Calculated properties

When Os on the Ga site in wurtzite GaN in P6$_3$mc (charge +2, spin 1/2, about Cs symmetry, nucleus: N with 1 Os at 1.88 Å and 3 Ga at 2.02 to 2.06 Å, 1.88 Å from the atom with the most spin, mean of 2 alike) is calculated with r2SCAN on HSE06 geometries (remark: in a test radical the isotropic part was over 25% off the all-electron value), the isotropic part of the nitrogen-14 hyperfine tensor is 3.65 MHz and the nitrogen-14 anisotropic hyperfine parameter (A∥ − a)/2 is 3.93 MHz. When Sc-doped polar orthorhombic HfO$_2$ (Pca2₁) with Sc on 6.25% of cation sites and charge-compensating vacancies on 1.56% of O sites (+3% biaxial strain relative to the polar phase's (111) plane, lowest-energy orientation for this phase, one Hf$_{30}$Sc$_2$O$_{63}$ SQS cell) is calculated with r2SCAN+rVV10, the volume per cation site is 34.25 Å3 and the average in-plane stress (positive = tensile, negative = compressive) is 8.6 GPa. We ran r2SCAN ΔSCF on HSE06 geometries on a Zr atom (bonded to 6 O at 1.96 to 2.17 Å; 2.6 Å from the defect's centre; 0.2 Å into the amorphous SiO2 from the SiO2/Hf0.5Zr0.5O2 interface nearest the channel's lower face) at an O vacancy (charge 0; 0.8 Å into the amorphous SiO2 from the SiO2/Hf0.5Zr0.5O2 interface nearest the channel's lower face) in a stack of film of Hf$_{0.5}$Zr$_{0.5}$O$_2$ on SiO$_2$-covered Si(001) (remark: atoms' shifts narrowly missed their lab check; one small model of the interface; atoms move off their sites; without the defect, a final state kept from drawing electrons into an empty level; a final state kept from drawing electrons into an empty level) and found that its Zr 3d chemical shift relative to the same atom in the absence of the defect is -0.02 eV. We ran rev-vdW-DF2 on atomic Ir adsorbed on Si-terminated IrSi(011) (axes b < a < c) precovered with 5.1 F per nm² (1.57 nm² cell) (remark: the surface itself rearranges) and found that its shortest Ir–Si bond length between adsorbate and surface is 2.29 Å and its d$_{min}$(Ir_ads-Ir_surf) is 2.52 Å. When the reaction RuOF4* → RuOF3* + F* on Ru(0001) precovered with 11.8 Si per nm² (1.02 nm² cell) is calculated with rev-vdW-DF2 (remark: this method missed its lab check on clean surfaces' barriers; the surface itself rearranges; an adsorbed state may be short-lived; it may split as it lands; the layer has a lower arrangement that the search missed; further bonds break past the saddle), the energy barrier for the surface reaction from the adsorbed initial state is 0.06 eV. When the reaction TiF4* + Al* → TiF3* + AlF* on Al-terminated γ-TiAl(110) precovered with 17.5 Al per nm² (1.37 nm² cell) is calculated with harmonic transition-state theory on r2SCAN+rVV10//rev-vdW-DF2 (remark: the same calculation in rev-vdW-DF2 missed its lab check on clean surfaces' barriers; the barrier may be too low, as DFT didn't follow the whole path; the slab's lower magnetic state isn't used; may be too fast, as any rise to the separated fragments isn't counted), the log10 of the forward rate constant in site⁻¹ s⁻¹ at 200 °C and unit coverages is 3.0, the log10 of the forward rate constant in site⁻¹ s⁻¹ at 300 °C and unit coverages is 4.9 and the log10 of the forward rate constant in site⁻¹ s⁻¹ at 400 °C and unit coverages is 6.2. When an In atom (with a share of the trapped electrons; neighbours O at 2.19, 2.20 and 2.26 Å; nearest metal Zn at 2.61 Å; 2.71 Å from the defect) at interstitial H (charge -1; as a hydroxyl; nearest metals Ga at 2.4 Å, In at 2.5 Å, Ga at 2.7 Å, Zn at 2.7 Å and In at 2.7 Å) in amorphous mixed oxide of indium, gallium and zinc in the atomic proportions 2:1:1 is calculated with r²SCAN (remark: not checked against measurements; a learned potential made the glass; metals trap two of the electrons, and in HSE06 such forms are almost never as stable as charge +1; includes a lasting rearrangement of the glass; without the cell's charged background, about 0.2 eV higher per unit of positive charge; with the core hole its sign may differ), the In 1s BE shift (initial state only) vs. mean In BE of the defect-free film is 0.40 eV and the initial-state ΔBE(In 1s) vs. the same atom without the defect is 0.01 eV. We ran PBE0-D3(BJ)//ωB97X-D3(BJ) on the gas-phase dissociative ionization e⁻ + WHEt5 → WEt5 + H⁺ + 2 e⁻ (remark: not checked against measurements) and found that its thermochemical onset at 0 K is 15.67 eV. When wurtzite AlN co-doped with Ga (12.5% of cation sites) and Y (12.5% of cation sites) (cell relaxed to zero stress, single Al$_{36}$Ga$_6$Y$_6$N$_{48}$ SQS, all units switched together via the layered hexagonal phase) is calculated with GGA-PBEsol (remark: the same calculation in r2SCAN+rVV10 missed its lab check; real films switch at far lower fields), the intrinsic coercive field for forward switching, from the steepest slope of the energy path is 24.8 MV/cm and the homogeneous-switching coercive field from the path's steepest slope, backward is 25.2 MV/cm. When one impact of a neutral 25 eV Ar atom on adsorbate-free MgO(100) (incident along the normal, on a line that passes 1.09 Å from O at the top and 1.11 Å from Mg at the top, slab at 0 K) is calculated with r2SCAN molecular dynamics (remark: not checked against measurements; the total energy wasn't well conserved; one trajectory, not a mean), the kinetic energy of the scattered Ar is 6.93 eV and the E$_{out}$/E$_{in}$ for reflected Ar is 27.7 %. When the gas-phase dissociative ionization e⁻ + GaMe(NEt2) → Ga(NEt2)⁺ + CH3 + 2 e⁻ is calculated with CCSD(T)//ωB97X-D3(BJ) (remark: not checked against measurements), the thermochemical onset at 0 K is 8.44 eV. When acetylacetone (enol) adsorbed on bare Nb(110) (non-dissociative adsorption, θ = 0.81 nm⁻²) is calculated with r2SCAN+rVV10 (remark: this method missed its lab check; at best metastable, as a reacted form is lower in r2SCAN+rVV10), the binding energy to the surface (negative if bound) is -3.52 eV. When MgZnO2 (Pmc21) with Mo on 3.12% of the Zn sites (6.6×10²⁰ cm⁻³) (ordered alloy, periodic array of neutral dopants, at the undoped r2SCAN lattice, site symmetry 1, no spin-orbit coupling) is calculated with r²SCAN (remark: not checked against measurements; another form is close in energy, and other methods may prefer it), the Mo contribution to the conduction band minimum is 20 % and the conduction band edge spin splitting (minority minus majority) is 0.148 eV. We ran r2SCAN ΔSCF on r2SCAN+rVV10 geometries on a surface Ta atom (bonded to 5 N, and to 2 C of the adsorbate; 0.6 Å below the adsorbate-free surface's top heavy atom) beside intact adsorbed thiophene on distorted form of the adsorbate-free c-TaN(100) surface (adsorbed at a surface density of 0.65 × 10¹⁴ per cm²) (remark: its lab check passed, but had no case like this; the thin slab distorts; the surface is metastable, as it has a lower form; the slab is probably too thin, so it may be 0.4 eV off) and found that its tantalum 4f7/2 core-electron binding energy shift (ΔCEBE) from the same level in the substrate is -0.09 eV, its Ta 4f7/2 initial-state shift vs. the substrate line is -0.16 eV and its relaxation contribution to the Ta 4f7/2 chemical shift with respect to the substrate peak is 0.07 eV. When the gas-phase oxidative addition Ru(Me-amd)2(CO) + CH3CH2I → Ru(Me-amd)2(C2H5)I(CO) (Me-amd: N,N'-dimethylacetamidinate) is calculated with ωB97X-D3(BJ) (remark: the path may end in a higher isomer of the product), the Hirshfeld charge at the Ru center of the product is 0.47 e. When C diffusion along the coincidence interface of Rh(111) with N-terminated wurtzite AlN(000-1) (near-coincidence 4:3 cell, rotated through 30°, AlN layer under -0.1% and -0.1% in-plane strain) is calculated with RPBE (remark: the same calculation in r2SCAN missed its lab check; an idealized interface), the ΔE$_{sub}$ of C relative to the most stable C state there is 0.53 eV and the energy difference between interstitial C and the most stable state of C there is 0.00 eV. When a Ga atom (neighbours O at 1.82, 1.88 and 1.89 Å; H at 1.57 Å; nearest metal Zn at 3.15 Å; 1.57 Å from the defect) at interstitial H (charge -1; as H on metal; nearest metals Ga at 1.6 Å, Zn at 2.9 Å, Zn at 3.1 Å, Ga at 3.2 Å and Zn at 3.4 Å) in amorphous Ga-Zn-O with Ga:Zn = 1:2 is calculated with r2SCAN ΔSCF (remark: not checked against measurements; a learned potential made the glass; usually not the lowest form at this charge; without the cell's charged background, about 0.2 eV higher per unit of positive charge), the Ga 2p XPS binding energy shift vs. the mean over Ga atoms in the defect-free film is -0.50 eV. We ran PBEsol (partly with r2SCAN force constants) + T-matrix and Boltzmann transport on Cu on the Zn site in wurtzite ZnO in P6$_3$mc (charge state +1, 2 unpaired electrons, free-carrier scattering neglected, defect concentration 1 × 10²⁰ cm⁻³, directionally averaged) (remark: the same calculation in r2SCAN missed its lab check on dopants that give free carriers; the defect's scattering is probably a little low; leaves out scattering by the defect's spin or reorientation; the change in the bonds probably reaches beyond the atoms calculated; from a small supercell, whose images affect the defect strongly; sensitive to a small gap between the defect's levels) and found that its κ$_L$ (300 K, boundary MFP 20 nm) is 9.34 W/(m·K), its κ$_L$ (300 K, boundary MFP 100 nm) is 17.3 W/(m·K) and its κ$_L$ (300 K, boundary MFP 1000 nm) is 27.1 W/(m·K). When Sn in solid solution in HfC in Fm$\bar{3}$m (element-rich limits at μ$_i$ = μ$_i$(pure element) or where a vacancy formation energy reaches zero, other compounds neglected) is calculated with PBEsol on r2SCAN geometries (remark: the same calculation in r2SCAN missed its lab check), the equilibrium activation energy for diffusion by the C vacancy mechanism, relative to its most stable site (Hf-rich limit) is 3.32 eV and the activation energy for C-vacancy-mediated diffusion at equilibrium under C-rich conditions, referenced to the most stable site is 6.97 eV. We ran r²SCAN on an Al vacancy complexed with Si on the Al site in zinc-blende AlAs in F$\bar{4}$3m (charge state 0, Cs symmetry) (remark: the ground state's spin is unsure) and found that its mean Si–As distance over 4 neighbors of the defect Si atom in a 64-site cell with one k-point is 2.398 Å and its net spin magnetic moment is 2 μB. When Ge on Si's site next to interstitial Na in α-quartz SiO2 in P3221 (charge 0, spin 1/2, about C1 symmetry) is calculated with r2SCAN on HSE06 geometries (remark: this charge is never the stable one), the net spin magnetization summed over all Ge sites is 0.50 electrons, the net spin magnetization summed over all Na sites is 0.00 electrons, the net spin magnetization summed over all O sites is 0.49 electrons and the net spin magnetization summed over all Si sites is 0.01 electrons. When an Al atom (in C4H10AlO; bonded to O and C, and to 2 Ge of the surface) of the adsorbed product of the step AlMe2(OiPr) → AlMe(OiPr)* + Me* on bare Ge(100), with buckled dimers (p(2×2)) (coverage 0.78 per nm²) is calculated with r2SCAN+rVV10 (remark: the product may have lower forms), the aluminum–oxygen bond length is 1.80 Å, the aluminum–carbon bond length is 1.94 Å, the distance from Al to the nearest surface Ge atom is 2.43 Å, the longest Al–Ge(surf) bond length is 2.73 Å and the height z (z = 0 at the top heavy atom of the adsorbate-free surface) is 0.8 Å. When an O atom (bonded to 4 In; 2.62 Å from the defect) at interstitial H (charge -1; as a hydroxyl; nearest metals In at 2.5 Å, In at 2.7 Å, In at 2.7 Å, In at 2.7 Å and In at 2.8 Å) in amorphous In-Ga-O with In:Ga = 2:1 is calculated with HSE06 on r2SCAN geometries (remark: such values missed their lab check; a learned potential made the glass; metals trap two of the electrons, and in HSE06 such forms are almost never as stable as charge +1; includes a lasting rearrangement of the glass), the C_Q(¹⁷O) is 1.84 MHz. We ran a mean-field microkinetic model on optB88-vdW//rev-vdW-DF2 (worse than guessing on published processes) on ZrSi$_2$ by thermal ALD from ZrBr$_4$ (first pulse) and SiH$_3$Cl (second pulse) on the Si-terminated ZrSi$_2$(021) surface (axes c < a < b) (doses: 10 Pa for 2 s then 100 Pa for 10 s, with 5 s purges) (remark: this model missed its lab check; some by-products' volatility is assumed; no growth of ZrSi2; that may be false, as this functional puts deposition too far uphill) and found that its net Si GPC at 200 °C is 0.00 atoms/nm², its net Zr GPC at 200 °C is 0.00 atoms/nm², its net Si GPC at 300 °C is 0.054 atoms/nm² and its net Zr GPC at 300 °C is 0.027 atoms/nm². When an O atom (bonded to 3 In and 1 Zn; to 2 In, 1 Ga and 1 Zn without the defect; 2.14 Å from the defect) at an O vacancy holding one H (charge +1; as H on metal; the missing O was bonded to 3 In and 1 Zn; nearest metals In at 1.8 Å, Zn at 2.0 Å, In at 2.2 Å, Ga at 3.5 Å and Zn at 3.7 Å) in amorphous mixed oxide of indium, gallium and zinc in the atomic proportions 2:1:2 is calculated with r²SCAN (remark: such values missed their lab check; a learned potential made the glass; includes a lasting rearrangement of the glass), the C_Q(¹⁷O) is 2.03 MHz and the EFG tensor asymmetry is 0.55. When Er on the Cd site in wurtzite CdSe in P6$_3$mc is calculated with DD-RSH-CAM, the nearest-neighbour distance d$_{NN}$ of Er (neighbour: Se), charge +1 is 2.71 Å and the Er displacement from the ideal lattice site, charge state +1 is 0.05 Å. When the etch step (*Ge)(*GeF)(*Si)SiF → (*Ge)(*Si)SiF2 + *Ge (F moving from its neighbour; once the site has reacted with 1 F2) on bare Si$_{0.5}$Ge$_{0.5}$(100) in the p(2×2) buckled-dimer reconstruction (1.22 nm² supercell) is calculated with RPBE//r2SCAN+rVV10 (remark: not checked against measurements; one random arrangement of the alloy), the reaction energy is 0.21 eV. When the reaction AsH2C(CH3)3(g) + Cl* → AsHC(CH3)3* + HCl(g) (exchange with a surface group; the molecule's H atom bonds to the surface group's Cl atom, and the rest of the molecule stays on the surface) at a surface In atom on otherwise adsorbate-free InP(001)-2×4 with cation–anion mixed dimers (an adjacent P capped with H, A$_{cell}$ = 2.77 nm²) is calculated with r2SCAN+rVV10, the zero-point correction to the barrier height measured from the adsorbed reactants is -0.09 eV, the ZPE(TS) − ZPE(separated reactants) is -0.08 eV, the zero-point vibrational energy (ZPVE) correction to the adsorption energy prior to reaction is 0.01 eV and the reaction zero-point energy change ΔZPE (infinitely separated reactants to infinitely separated products) is -0.05 eV. We ran HSE on Ge on the As site in ordered In$_{0.25}$Al$_{0.75}$As in P$\bar{4}$3m (ordered alloy, chemical potentials referenced to the elemental phases) (remark: not checked against measurements) and found that its formation energy with the Fermi level at midgap is 1.49 eV, its lowest-formation-energy charge state at midgap is -1 e, its ΔE$_f$(q = 0) with the Fermi energy at the VBM is 2.14 eV and its ΔE$_f$(q = -1) with the Fermi energy at the VBM is 2.56 eV. We ran GGA-PBEsol on chemical (antisite) disorder in CoSi in P2$_1$3 (chemical long-range order 0.90 (1 ordered, 0 random), spin-polarized from a ferromagnetic start) and found that its root-mean-square displacement of atoms from their ideal lattice positions is 0.14 Å and its largest principal strain against the perfect crystal at equal volume, in any cell, uncertain by up to 2 points is 0.6 %. When the aqueous equilibrium [GaI(H2O)5]²⁺ + I⁻ ⇌ [GaI2(H2O)4]⁺ + H2O is calculated with ωB97M-V/SMD//B3LYP-D4 with no outer waters (remark: this method missed its lab check; the method's mean absolute error on like measurements is 9.3 log units), the log10 of the stability constant at 25 °C is 1.8 and the ΔG°_rxn(25 °C) is -10.2 kJ/mol. We ran r2SCAN-D4/SMD//B3LYP-D4 on the aqueous cleavage of the Zr-O bond of Zr(OH)3-OZr(OH)3 (a cluster model of ZrO2) by F⁻ (4 further explicit waters, etchant at 1 mol/L, a path on which the metal first binds the new group) (remark: this method missed its lab check; includes the metal's uptake of water; the metal may hold too few waters; forms with a further bridge, which can be much lower, were left out) and found that its ΔG of the reactant complex vs. separated reactants (25 °C) is -72.8 kJ/mol, its Gibbs free energy change at 25 °C from the separated reactants to transition state 1 (Zr-F bond-forming step) is -46.8 kJ/mol, its ΔG(separated reactants → intermediate) at 25 °C, with the bond still intact and a new ligand other than water on the metal is -110.8 kJ/mol, its Gibbs energy at 25 °C of the second transition state, where the zirconium–oxygen bond breaks, referenced to infinitely separated reactants is -66.1 kJ/mol and its G$_{rel}$ of the product complex (25 °C, reference: infinitely separated reactants) is -93.8 kJ/mol.